* hydrogenated amorphous silicon carbonitride (SiCN:H) with 21% H (modelled as Si46N32C26H28), reaction Si-N + HCl → Si-Cl + H-N of one molecule with one Si-N bond, at one 1.79 Å bond picked for a low product, with the attacked Si bonded to 1 H and 3 N, and the leaving N to 3 Si at angles of 89° and 120° to the bond: r²SCAN on r²SCAN+rVV10 geometries (remark: not checked against measurements; the glass is a bond-switching model; this glass's gap and easiest reactions may be those of defects) E(pre-reaction complex) − E(empty glass) − E(free molecule) -0.29 eV
* amorphous In-Ga-Zn oxide (In:Ga:Zn = 4:1:1), In atom (with a share of the trapped electrons; neighbours O at 2.05, 2.09, 2.41 and 2.50 Å; nearest metal In at 2.86 Å; 4.44 Å from the defect) at interstitial H (charge -1; as a hydroxyl; nearest metals Zn at 2.4 Å, In at 2.6 Å, In at 2.7 Å, In at 3.0 Å and In at 3.3 Å): r2SCAN meta-GGA (remark: not checked against measurements; a learned potential made the glass; metals trap two of the electrons, and in HSE06 such forms are almost never as stable as charge +1; includes a lasting rearrangement of the glass; without the cell's charged background, about 0.2 eV higher per unit of positive charge; with the core hole its sign may differ) initial-state In 1s core-level shift (CLS) from the mean In binding energy in the defect-free film 0.06 eV, initial-state ΔBE(In 1s) vs. the same atom without the defect 0.34 eV
* amorphous In-Zn oxide (In:Zn = 1:1), O atom (neighbours In at 2.14 Å (which has 5 O), In at 2.15 Å (4 O), In at 2.16 Å (4 O); 1.53 Å from the defect) at an O vacancy (charge +2; the missing O was bonded to 4 In; nearest metals In at 1.7 Å, In at 2.5 Å, In at 2.7 Å, In at 2.7 Å and Zn at 3.5 Å), 1 eV broadening, energy scale calibrated to ZnO's measured peak: r²SCAN with half a core hole (remark: not checked against measurements; a learned potential made the glass; the structure isn't a minimum in HSE06) oxygen K-edge photoabsorption cross section at peak 1 of 3 1.41 Mb, absolute height of the 2nd of 3 peaks in the oxygen K-edge absorption spectrum 0.78 Mb, O K-edge XANES peak cross-section (peak 3 of 3) 0.47 Mb
* HfZrO4 (Pc), N on O's site next to Sc on Hf's site, polar orthorhombic phase, Hf and Zr in alternate (001) planes, charge 0, on the O site with 2 Hf at 2.04 to 2.13 Å and 1 Zr at 2.17 Å, atom: N with 1 O at 1.52 Å, 1 Hf at 2.13 Å, 1 Sc at 2.21 Å and 2 Zr at 2.25 to 2.84 Å, part of the defect: r2SCAN meta-GGA ground-state q_Bader(N) -0.98 e
* amorphous oxide of Ga and Zn in the atomic ratio 5:1, O atom (bonded to 2 Ga and 2 Zn; 2.61 Å from the defect) at an O vacancy holding one H (charge -1; as H on metal; the missing O was bonded to 2 Ga and 2 Zn; nearest metals Zn at 1.6 Å, Ga at 1.8 Å, Ga at 2.1 Å, Zn at 2.2 Å and Ga at 3.2 Å): r2SCAN meta-GGA (remark: such values missed their lab check; a learned potential made the glass; metals trap two of the electrons) electric quadrupole coupling constant C_Q of the O-17 nucleus 3.69 MHz, electric-field-gradient (EFG) asymmetry η 0.87
* O interstitial adjacent to the Ga-terminated GaAs(001)/Al2O3 interface, 2.4 Å into the GaAs from interface 2, the lower cation-terminated (001) face of GaAs against Al2O3, bonded to 1 As + 1 Ga at charge 0, bonded to 4 Ga at charge -2: HSE06 hybrid DFT (remark: one site in one model; one charge is only metastable; its depth differs with its charge; this method missed its lab check; includes rebonding) mass-weighted atomic displacement on charge capture or emission, ΔQ (0/-1) 22.6 amu^½ Å
* diffusion of the pair of substitutional P and a vacancy on Al sites along the Σ5 (210)[001] symmetric tilt grain boundary in L12 Al3Sc: GGA-PBEsol (remark: not checked against measurements) activation energy for migration along [001] 1.04 eV, activation energy for migration along [1-20] 1.07 eV, lowest-direction migration energy relative to bulk -0.10 eV, migration barrier in the easiest direction minus the bulk's, plus the segregation energy -1.73 eV
* second intermediate in the aqueous cleavage of the Si-O bond of Si(CH2Cl)(CH3)2-OSiH3 (a cluster model of a silylated oxide or low-k film) by water, 3 further explicit waters, in pure water, associative path; at this point: adduct: B3LYP-D4/C-PCM Si-O bond distance (bond to the leaving group) 1.909 angstrom
* the reaction Mo((CH3)3CN)2Cl2* → Mo(CH3C(CH2)(CH3)N)((CH3)3CN)Cl2* + H* on Mo(110) precovered with 14.3 Al per nm², 1.75 nm² cell: RPBE//rev-vdW-DF2 TS energy vs. gas-phase reactant 1.06 eV
* dissociation of adsorbed CH3CH2I into adsorbed CH2CH2I and H on Ir(111) at an EtCp precoverage of 1.9 nm⁻², A = 1.61 nm²: harmonic transition-state theory on RPBE//rev-vdW-DF2 (remark: further bonds break past the saddle) log10 of the forward rate coefficient in s⁻¹ at 200 °C 8.9, log10 of the forward rate coefficient in s⁻¹ at 300 °C 9.6, log10 of the forward rate coefficient in s⁻¹ at 400 °C 10.1, common logarithm of the rate constant of the back reaction in s⁻¹ per site, at 300 °C and unit coverages 10.2
* amorphous mixed oxide of indium, gallium and zinc in the atomic proportions 1:2:1, Ga atom (neighbours O at 1.83, 1.89 and 1.90 Å; H at 1.58 Å; nearest metal Zn at 3.04 Å; 1.58 Å from the defect) at an O vacancy holding one H (charge 0; as H on metal; the missing O was bonded to 2 Ga and 1 Zn; nearest metals Ga at 1.7 Å, Ga at 1.9 Å, Zn at 2.6 Å, Ga at 3.0 Å and Ga at 3.2 Å): LAK on r²SCAN geometries (remark: a learned potential made the glass; it may ionize in a larger cell; this form is never the stable one in HSE06) site-projected s spin magnetisation (PAW sphere) 0.031 electrons, p component of the local spin magnetization in the PAW sphere 0.029 electrons, d-orbital spin population in the atom's PAW sphere 0.003 electrons
* MgSiO3 in the amorphous state, reaction Mg-O + H2 → Mg-H + H-O of one molecule with one Mg-O bond, one scissile bond of 2.01 Å picked for a low-energy TS, attacked Mg centre bearing 4 O, departing O bearing 1 Si and 3 Mg at 88°, 91° and 122° to the scissile bond: r²SCAN+rVV10 (remark: a learned potential made the glass; a higher saddle may lie on the way) theoretical E_g (Γ point, TS) 3.96 eV
* Hf2Si2O5N2 in the amorphous state, reaction Si-O + HCl → Si-Cl + H-O of one molecule with one Si-O bond, minimum encountered when sampling such bonds: r²SCAN on r²SCAN+rVV10 geometries (remark: barely checked against measurements; a learned potential made the glass; probably about 0.2 eV too low, to judge by coupled cluster on molecules; the search is unsure in glasses with a metal; the molecule may have easier ways to react; the attacked bond doesn't fully break; a higher saddle may lie on the way) transition-state energy relative to the gas-phase molecule and pristine glass 0.89 eV
* amorphous oxide of In and Ga in the atomic ratio 1:2, O atom (bonded to 1 In and 2 Ga; 3.92 Å from the defect) at an O vacancy holding two H (charge 0; as two H on metals; the missing O was bonded to 2 In and 1 Ga; nearest metals Ga at 1.9 Å, Ga at 2.7 Å, In at 2.9 Å, Ga at 3.2 Å and In at 3.3 Å): HSE06 on r²SCAN geometries (remark: such values missed their lab check; a learned potential made the glass; the sign means little, as η is near 1) electric quadrupole coupling constant C_Q of the O-17 nucleus 2.86 MHz
* hydroxylated α-Al2O3(0001), with 15.3 bridging OH per nm², band of the O-H stretch of OH bonded to Mo (one mode per cell) at the reacting site after the step O-MoCl4* + H2O → O-MoCl3(OH)* + HCl (earlier: MoCl5 binds at O-H and loses Cl as HCl), 1.4 nm² cell: GGA-PBEsol (remark: not checked against measurements; the product may have lower forms) integrated IR absorption intensity per cell, polarised along the surface normal 0.1 km/mol
* the aqueous conversion of [Mn(C3H2O4)2(H2O)2]²⁻ (octahedral, sextet, ligand bound by 4 carboxyl O) to [Mn(C3H2O4)2(H2O)]²⁻ (trigonal bipyramidal, sextet, ligand bound by 4 carboxyl O), balanced by liquid water; ligand, in any protonation state: malonate: ωB97M-V/SMD//B3LYP-D4 with no outer waters (remark: not checked against measurements) standard Gibbs energy change (ΔG°, 25 °C) 5.6 kJ mol⁻¹
* bixbyite O3Sc2, N_O-N_O complex, charge-state-specific ground-state geometry: DD-r²SCAN (remark: not checked against measurements) relaxation volume (charge state +1, electron reservoir at the VBM) 2.9 Å^3, relaxation volume in charge state +1 with the Fermi level at the conduction band minimum 4.2 Å^3
* α-quartz SiO2 (P3221), S on O's site next to S on O's site, charge +1, spin 1/2, about C2 symmetry, nucleus: O with 2 Si at 1.60 to 1.62 Å, 3.08 Å from the atom with the most spin, mean of 2 alike: DD-PBE0 on HSE06 geometries isotropic hyperfine interaction with the oxygen-17 nucleus 1.17 MHz, ¹⁷O dipolar hyperfine coupling T (A∥ = a_iso + 2T) -0.35 MHz, eQV_zz/h at the ¹⁷O nucleus -5.63 MHz, atomic spin population (Voronoi partitioning) 0.001 electrons
* amorphous Ga-Zn oxide (Ga:Zn = 1:2), O atom (bonded to 2 Ga and 2 Zn; 2.58 Å from the defect) at interstitial H (charge -1; as H on metal; nearest metals Zn at 1.6 Å, Zn at 1.7 Å, Ga at 2.7 Å, Zn at 3.0 Å and Ga at 3.5 Å): r2SCAN meta-GGA (remark: such values missed their lab check; a learned potential made the glass; usually not the lowest form at this charge; includes a lasting rearrangement of the glass) electric quadrupole coupling constant C_Q of the O-17 nucleus -2.11 MHz, electric-field-gradient (EFG) asymmetry η 0.85
* α-In2Se3-type monolayer of AlGaSe2Te with Se-Al-Te-Ga-Se stacking from the bottom, relaxed from a polar start, tetrahedral metal below and octahedral metal above: DFT-LDA (remark: not checked against measurements; rough, as the gap is nearly or fully closed; the polar form is unstable; another form is lower than the polar one) absolute VBM position (referenced to the vacuum above) -5.047 eV, CBM energy referenced to the top-surface vacuum level -5.339 eV
* adsorbed SiH3N(CH3)2 on the mixed Ru/Si-terminated (110) surface of CsCl-type RuSi with a precoverage of 14.4 Si atoms per nm², A = 0.97 nm²: optB88-vdW//rev-vdW-DF2 (remark: the same calculation in rev-vdW-DF2 missed its lab check on clean surfaces) E_ads (negative if bound) -0.74 eV
* amorphous mixed oxide of indium, gallium and zinc in the atomic proportions 5:1:6, O atom (bonded to 1 In and 3 Zn; 3.40 Å from the defect) at an O vacancy holding two H (charge +2; as one H on metal and a hydroxyl; the missing O was bonded to 1 In and 2 Zn; nearest metals Zn at 1.9 Å, Zn at 2.0 Å, In at 2.2 Å, Zn at 2.7 Å and Zn at 3.1 Å): r2SCAN meta-GGA (remark: such values missed their lab check; a learned potential made the glass) electric quadrupole coupling constant C_Q of the O-17 nucleus 2.08 MHz, electric-field-gradient (EFG) asymmetry η 0.29
* amorphous mixed oxide of indium, gallium and zinc in the atomic proportions 1:3:2, Ga atom (bonded to 4 O; 3.66 Å from the defect) at an O vacancy (charge +2; the missing O was bonded to 2 Ga and 1 Zn; nearest metals Ga at 1.9 Å, Zn at 2.6 Å, Ga at 2.6 Å, Ga at 3.3 Å and Zn at 3.4 Å): LAK on r²SCAN geometries (remark: such values missed their lab check; a learned potential made the glass) ⁷¹Ga C_Q -23.0 MHz
* hexagonal CMo (P-6m2), vacancy-mediated migration of La, substituting for Mo, as a complex with a vacant Mo site: RPBE on r²SCAN geometries (remark: not checked against measurements; activation energies built on it missed their lab check) activation energy for migration in three dimensions 4.27 eV, E_saddle,max (solute hops) − E_min (solute–vacancy pair) 0.57 eV
* B1 MgO, Ti_Mg-Va_O complex, charge +1, spin 1/2, about C2v symmetry, nucleus: O with 1 Ti at 2.01 Å and 5 Mg at 2.14 to 2.22 Å, 2.01 Å from the atom with the most spin, mean of 2 alike: r²SCAN on HSE06 geometries (remark: in a test radical the isotropic part was over 25% off the all-electron value) isotropic hyperfine interaction with the oxygen-17 nucleus 3.87 MHz, ¹⁷O dipolar hyperfine coupling T (A∥ = a_iso + 2T) -0.29 MHz
* surface reaction SiH3CH3(a) → CH3(a) + SiH3(a) on Si-terminated CoSi2(111) with Co preadsorbed at 5.4 atoms nm⁻², A = 1.12 nm²: RPBE//rev-vdW-DF2 (remark: not checked against measurements; an adsorbed state may be short-lived; it may split as it lands; the program warned about an electronic state) reaction energy relative to isolated adsorbed species, without coadsorbate interactions -0.38 eV
* solution-phase reaction HF + Zn(OH)(TeH)(H2O)2 → ZnF(OH)(H2O)2 + TeH2 (solvent: water), solutes in molecular (undissociated) form, 1 M in pure water, implicit solvation only: PBE0-D3(BJ)/SMD//B3LYP-D4 (remark: checked against only a few measurements; the continuum hydrates HF too weakly) Δ_rG(25 °C) 26.5 kJ mol⁻¹
* Si3N4 on the polar faces of Al0.25Ga0.75N, Ga atom (bonded to 4 N at 1.93 to 1.95 Å; 3.0 Å from the defect's centre; 3.3 Å into the Al0.25Ga0.75N from the interface at the metal face (0001) of Al0.25Ga0.75N) at interstitial H (charge +1; 1.4 Å into the Al0.25Ga0.75N from the interface at the metal face (0001) of Al0.25Ga0.75N) in a stack: HSE06 hybrid DFT (remark: one small model of the interface) IAO atomic charge of gallium in the electronic ground state 0.85 e
* rutile TiO2 (P42/mnm), Ir on Ti's site, charge +2, spin 3/2, about D2h symmetry, nucleus: Ir with 6 O at 1.89 to 1.94 Å, part of the defect and with the most spin: DD-PBE0 on HSE06 geometries (remark: transition-metal guests' couplings missed their lab check; the orbital term is left out, and may be large; the isotropic part lacks core polarization) anisotropic ¹⁹³Ir hyperfine constant b (A∥ = a + 2b) -1.04 MHz
* amorphous oxide of Ga and Zn in the atomic ratio 1:1, metal with the most spin at an O vacancy (charge +1): LAK on r²SCAN geometries (remark: not checked against measurements; a learned potential made the glass; the isotropic part lacks core polarization; such forms are almost never the stable ones; some sites may ionize in a larger cell; some sites aren't minima in HSE06) site-averaged isotropic hyperfine coupling constant of ⁶⁹Ga over 28 sites where that is Ga 2094 MHz, A_iso(⁶⁹Ga), minimum over 28 sites where that is Ga 794 MHz, maximum Fermi contact coupling A_iso of ⁶⁹Ga over the 28 sites where that is Ga 4385 MHz, 1σ spread of ⁶⁹Ga A_iso over 28 sites where that metal is Ga 923 MHz
* Ta4N3 (I4/mmm), Zr on Ta's site, vacancy-ordered rock-salt structure, the lowest of the inequivalent sites: PBEsol on r²SCAN geometries (remark: not checked against measurements) solution energy of Zr relative to bulk Zr and bulk Ta -1.28 eV
* threefold-coordinated Ga atom with one dangling bond and three N neighbours, near the interface between HfO2 and GaN(0001), 0.7 Å into the GaN from interface 1, the Ga face, (0001), of GaN against HfO2, total charge 0, reaction: Ga-H + HF → Ga-F + H2: HSE06 + transition-state theory with a kT/h prefactor (remark: one path at one site in one model; not checked against measurements) decadic logarithm of the forward rate constant in 1/s, corrected for zero-point energy, at 125 °C 4.9, decadic logarithm of the forward rate constant in 1/s, corrected for zero-point energy, at 400 °C 8.4, log10 of the ZPE-corrected reverse rate constant in s⁻¹ at 125 °C -1.4, log10 of the ZPE-corrected reverse rate constant in s⁻¹ at 400 °C 4.7